Computed values

| formula | space group | case | functional | remark | result |
|---|---|---|---|---|---|
| zinc-blende ZnS(110) with one H2S per top-layer Zn, one third dissociated to SH + H | - | Cl atom (bonded to Zn of the surface; accepting 2 H bonds from S) of reacted HCl (split into Cl (on Zn) and H (on S)), areal coverage of 0.82 per square nanometer | HSE06 ΔSCF on r²SCAN+rVV10 geometries | its lab check passed, but had no case like this; the surface is metastable, as it has a lower form; other products may be lower | BE(Cl 2p3/2) relative to E_vac of the surface prior to adsorption (single-line experimental calibration) 202.80 eV |
| SiO2 on Si3N4 | - | O atom (bonded to 2 Si at 1.64 to 1.65 Å with an angle of 115°; 4.7 Å from the defect's centre; 1.4 Å into the amorphous SiO2 from the interface) at an O vacancy (charge 0; 5.2 Å into the amorphous SiO2 from the interface) in a stack | PBEsol ΔSCF on HSE06 geometries | atoms' shifts narrowly missed their lab check; one small model of the interface | O 1s BE shift (reference: mean peak position inside the amorphous SiO2, defect absent) -0.28 eV; O 1s binding energy shift due to initial-state effects, relative to the line averaged over the interior of the amorphous SiO2 before the defect is introduced 0.23 eV; O 1s binding energy shift arising from final-state effects, relative to the average line inside the amorphous SiO2 in the absence of the defect -0.51 eV |
| slab of Ge(111) whose top-layer atoms are each capped with one H | - | etch step (*Ge)GeF3 + HF(g) + H2O(g) → *GeH + GeF4(g) + H2O(g) (HF breaking the last Ge-Ge back bond, with H2O as the proton's relay; once the site has reacted with 2 HF), 1.25 nm² surface cell | HSE06-D3(BJ)//r²SCAN+rVV10 with a ωB97M-V cluster correction | r2SCAN+rVV10 missed its lab check on barriers; a barrierless path may exist; a lower path may exist; other bonds change too | Ea (from the adsorbed state) 2.33 eV; barrier height relative to the separated reactants 1.45 eV |
| reaction HfBr4(g) + 1/2 Si2Cl6(g) + 7/2 H2(g) → HfSi(s) + 4 HBr(g) + 3 HCl(g) | - | - | RPBE//rev-vdW-DF2 | this method missed its lab check, putting depositions too far uphill | reaction energy from total electronic energies 5.95 eV; reaction free energy at 200 °C with each gas at 1 bar 4.51 eV; reaction free energy at 300 °C with each gas at 1 bar 4.23 eV; reaction free energy at 400 °C with each gas at 1 bar 3.95 eV |
| bare monoclinic-phase ZrO2 (-111) substrate | - | Cl atom (bonded to Si; 1.9 Å above the adsorbate-free surface's top heavy atom) of intact adsorbed SiCl4, areal coverage of 0.75 per square nanometer | PBEsol ΔSCF on r²SCAN+rVV10 geometries | not checked against measurements; at best metastable, as a reacted form is lower | Cl 2p3/2 BE shift (reference: Cl attached to Si in SiCl4 vapor) -2.62 eV |
| the gas-phase ion-pair formation e⁻ + Cu(nacnac)(PF3) → Cu(PF3)⁻ + nacnac⁺ (rearranged) + e⁻ | - | nacnac: N,N'-dimethyl-2,4-pentanediiminato | r²SCAN-D4//ωB97X-D3(BJ) | not checked against measurements | thermodynamic threshold energy at 0 K 7.78 eV |
| (0001)-oriented beta-Si3N4 with surface concentrations of 6.0 NH2/nm2 and 6.0 NH/nm2 | - | reaction N-TaCl4* + N2H4 → N-TaCl3(NHNH2)* + HCl (co-reactant's ligand exchange; following N-H* + TaCl5 → N-TaCl4* + HCl; the grafted Ta is bonded to one N of the surface; one surface proton has also moved), 1.50 nm² supercell | r²SCAN+rVV10 | this method missed its lab check on barriers; a higher saddle may lie on the way; other bonds change too | activation energy Ea measured from the adsorbed state 1.21 eV; ETS relative to the separated reactants 0.19 eV; Eb,rev from an intermediate state 0.41 eV |
| diffusion of the Al self-interstitial in bulk NiAl | - | - | RPBE | the same calculation in r2SCAN missed its lab check; the defect's lowest form includes an antisite, and might come apart | E_mig 0.29 eV |
| Zn2SnO4 (P4122) with 12.5% W substitution for Sn (1.5×10²¹ cm⁻³) | - | periodic dopants in the neutral charge state, lattice vectors of the r2SCAN-relaxed undoped host, spin-orbit effects omitted | DFT-r2SCAN | not checked against measurements; dopant states pin the Fermi level, so the carrier count is an estimate | mean energy of the second-lowest majority-spin W d level in the conduction band above the valence band edge 3.44 eV; E − EV at the bottom of the second-lowest majority-spin W d conduction-band level 3.38 eV; maximum energy of the second-lowest majority-spin W d level within the conduction band above the VBM 3.49 eV; filling of the second majority-spin W d level counted up from the lowest, in the conduction band 0.0 %; fraction on the tungsten atom of the second-lowest majority-spin W d level in the conduction band 67 % |
| Al0.75Sc0.25N (wurtzite), Zr content 6.25% of cation sites, compensating cation vacancies 2.08% of cation sites | - | uniform switching path through layered-hexagonal, (0001) film, ε_biax = 0%, one quasirandom Al32Sc12Zr3N48 cell | DFT-PBEsol | the same calculation in r2SCAN+rVV10 missed its lab check; real films switch at far lower fields | intrinsic coercive field from max. dE/dP along the path, forward switching 17.0 MV/cm; intrinsic switching field from the maximum slope of the energy path, backward 16.5 MV/cm |
| α-quartz SiO2(0001) with 9.7 geminal silanols per nm² after addition of 1.4 HF per nm² | - | recoil ejection of H2O from the surface, 0.7655 eV recoil of H2O as a whole along the outward surface normal, no covalent bonds to the surface, H outermost, 1.44 nm² cell, 0 K, single trajectory | r²SCAN molecular dynamics | may be off, as the trajectory didn't conserve energy well | Ek of H2O normal to the surface (t = 19.3 fs) 0.65 eV; Ek of H2O normal to the surface (t = 38.8 fs) 0.49 eV; Ek of H2O normal to the surface (t = 62.8 fs) 0.35 eV; Ek of H2O normal to the surface (t = 91.3 fs) 0.25 eV |
| vanadium(III) nitride (VN) | P-6m2 | Si-on-vanadium substitution (Si_V), Δμi ≤ 0 and vacancy E_f ≥ 0 as the only bounds on the rich limits, no limits from other compounds | RPBE on r²SCAN geometries | not checked against measurements | heat of solution of bulk silicon at the V-rich limit 3.67 eV; heat of solution of bulk silicon at the N-rich limit 1.72 eV |